crystal	symmetry	theory	volume per atom [Å³ per atom]
Al₂AsSb	P-4m2	revPBE	27